First-principles data

## Ir3Ga (Cmmm)
LDA (VWN) results
electronic density of states near the Fermi level (within about 0.2 eV): 0.744 states/eV per atom
mean Fermi speed: 4.804 10⁵ m/s

## Mn4C5 (I4/m)
PBEsol results
electronic density of states near the Fermi level (within about 0.2 eV): 0.766 states/eV per atom
spin polarisation of the electronic states near the Fermi level: -43.23 %
highest spin moment of any atom: 0.662 μB

## ordered AlSb0.75As0.25 (R-3m), at 6 GPa
LDA results
electronic density of states near the Fermi level (within about 0.2 eV): 0.376 states/eV per atom

## AuCuIn4 (P4/mmm), -0.5% biaxial strain in the (110) plane
r2SCAN results
electronic density of states near the Fermi level (within about 0.2 eV): 0.324 states/eV per atom
strain energy per atom: 0.305 meV per atom
mean in-plane stress σ_∥ (positive = tensile): -0.364 GPa

## GeS (Cmcm)
vdW-DF-C09 results
electronic density of states near the Fermi level (within about 0.2 eV): 0.090 states/eV per atom

## Mg2Pd3Zn (P4/mmm)
HSE06 results
electronic density of states near the Fermi level (within about 0.2 eV): 0.247 states/eV per atom

## HfMoS3Te (P3m1)
revTPSS results
electronic density of states near the Fermi level (within about 0.2 eV): 0.307 states/eV per atom

## LaPdCuZn (R3m), -3.6% biaxial strain in the (11-20) plane, other dimensions held
optB88-vdW results
electronic density of states near the Fermi level (within about 0.2 eV): 0.535 states/eV per atom
mean Fermi speed: 5.251 10⁵ m/s
strain energy per atom: 30.48 meV per atom
mean in-plane stress σ_∥ (positive = tensile): -7.297 GPa

## YPb2 (Cmcm)
PBEsol results
electronic density of states near the Fermi level (within about 0.2 eV): 0.496 states/eV per atom

## Ni3Sn (I4/mmm)
HSE06 results
electronic density of states near the Fermi level (within about 0.2 eV): 0.359 states/eV per atom
mean Fermi speed: 6.972 10⁵ m/s

## L12 NbAl3
r2SCAN results
electronic density of states near the Fermi level (within about 0.2 eV): 0.499 states/eV per atom
mean Fermi speed: 5.589 10⁵ m/s
polycrystalline shear modulus in the Voigt-Reuss-Hill approximation: 78.09 GPa
Young's modulus E in the Hill approximation: 196.2 GPa
single-crystal elastic constant C11: 199.6 GPa
single-crystal elastic constant C12: 101.3 GPa

## Lu2N (R-3m), on the lattice of Sc2N
r2SCAN results
electronic density of states near the Fermi level (within about 0.2 eV): 0.506 states/eV per atom
mean Fermi speed: 4.300 10⁵ m/s
Drude plasma energy ħω_p averaged over directions: 4.318 eV
ħω_p,ab: 4.863 eV
Drude plasma frequency for light polarized along c: 2.941 eV
direction-averaged ρλ: 12.68 10⁻¹⁶ Ω m²

## CuAlTe2 (R3m)
r2SCAN-L results
electronic density of states near the Fermi level (within about 0.2 eV): 0.073 states/eV per atom

## Rb2In2PbSn (P4mm), +5.4% shear strain between [001] and [110]
HSE06 results
remark: doubtful
electronic density of states near the Fermi level (within about 0.2 eV): 0.162 states/eV per atom

## HfIn2Al (I-4m2)
PBEsol results
electronic density of states near the Fermi level (within about 0.2 eV): 0.330 states/eV per atom
mean Fermi speed: 6.730 10⁵ m/s

## BaN2 (I4/mmm)
r2SCAN results
electronic density of states near the Fermi level (within about 0.2 eV): 0.567 states/eV per atom
mean Fermi speed: 5.371 10⁵ m/s
Drude plasma energy ħω_p averaged over directions: 5.077 eV
ħω_p,ab: 4.279 eV
Drude plasma frequency for light polarized along c: 6.379 eV
direction-averaged ρλ: 11.19 10⁻¹⁶ Ω m²

## Ru8Ga (I4/mmm), on the lattice of Cu8Ga
PBEsol results
electronic density of states near the Fermi level (within about 0.2 eV): 0.692 states/eV per atom

## ZrZnNi4 (F-43m), at 2.5 GPa
PBEsol results
electronic density of states near the Fermi level (within about 0.2 eV): 0.606 states/eV per atom

## SrScPt2Zn (I-4m2)
HISS results
electronic density of states near the Fermi level (within about 0.2 eV): 0.431 states/eV per atom

## Ti3In2Al (P4/mmm)
r2SCAN+SOC results
electronic density of states near the Fermi level (within about 0.2 eV): 0.814 states/eV per atom

## CoNiAgAl (Pmm2)
MS-B86bl results
electronic density of states near the Fermi level (within about 0.2 eV): 0.570 states/eV per atom
mean Fermi speed: 4.109 10⁵ m/s
spin polarisation of the electronic states near the Fermi level: -42.64 %
highest spin moment of any atom: 1.688 μB

## WMo2 (P-1), -1.5% biaxial strain in the (010) plane
r2SCAN results
electronic density of states near the Fermi level (within about 0.2 eV): 0.517 states/eV per atom
strain energy per atom: 11.44 meV per atom
mean in-plane stress σ_∥ (positive = tensile): -7.749 GPa

## Pt3Rh (Pm-3m), on the lattice of Mn3Rh
HSE12 results
electronic density of states near the Fermi level (within about 0.2 eV): 0.866 states/eV per atom
mean Fermi speed: 5.996 10⁵ m/s

## C54 NbSi2 (Fddd)
HSE06 results
electronic density of states near the Fermi level (within about 0.2 eV): 0.202 states/eV per atom

## Pd2Sn3 (P-3m1)
SG4 results
electronic density of states near the Fermi level (within about 0.2 eV): 0.458 states/eV per atom

## Nb4PdAg (Cmmm)
optB88-vdW results
electronic density of states near the Fermi level (within about 0.2 eV): 0.598 states/eV per atom

## rock-salt ZnSe, +1% biaxial strain in the (001) plane
LDA results
electronic density of states near the Fermi level (within about 0.2 eV): 0.356 states/eV per atom
mean Fermi speed: 5.089 10⁵ m/s
strain energy per atom: 1.810 meV per atom
mean in-plane stress σ_∥ (positive = tensile): 1.588 GPa

## Y2Ni2Te (P-6m2), -1% biaxial strain in the (0001) plane
AM05 results
electronic density of states near the Fermi level (within about 0.2 eV): 1.171 states/eV per atom

## ordered Nb0.5Ta1.5Si (Fmm2)
HSE06 results
electronic density of states near the Fermi level (within about 0.2 eV): 0.404 states/eV per atom

## RhGe2 (Fm-3m), on the lattice of RhSn2
WC results
electronic density of states near the Fermi level (within about 0.2 eV): 0.526 states/eV per atom
mean Fermi speed: 6.385 10⁵ m/s

## InP (I4/m), at 0.5 GPa
SOGGA results
electronic density of states near the Fermi level (within about 0.2 eV): 0.380 states/eV per atom

## In3Ga2N4As (R3m)
PBEsol+D3(BJ) results
electronic density of states near the Fermi level (within about 0.2 eV): 0.047 states/eV per atom